| Compound | Space group | System | Theory | Remark | Isotropic ¹¹⁵In hyperfine coupling a [MHz] | Axial ¹¹⁵In hyperfine coupling b (A∥ = a + 2b) [MHz] |
|---|---|---|---|---|---|---|
| bixbyite In2O3 | Ia-3 | C on O's site next to Ga on In's site, charge +3, spin 1/2, on the In site with 6 O at a mean 2.19 Å, about C1 symmetry, nucleus: In with 5 O at 2.08 to 2.29 Å, 6.24 Å from the atom with the most spin | HSE06 | probably depends on the cell's size; the isotropic part lacks core polarization | 251 | 1.72 |